Simulation summary

the aqueous cleavage of the Ge-Ge bond of GeH(GeH3)(OH)-GeH3 (a cluster model of germanium) by F⁻, 3 further explicit waters, etchant at 1 mol/L, direct path with no adduct by LC-ωPBE-D3(BJ)/SMD//B3LYP-D4 (remark: this method missed its lab check; ωB97M-V's barriers for Ge and SiGe are far above those from measured etch rates) -> ΔG‡(25 °C, largest rise from reactants or any earlier minimum) 138.9 kJ/mol, log10 of the pseudo-first-order Eyring rate constant per bond in s⁻¹ at 25 °C and 1 mol/L etchant -11.5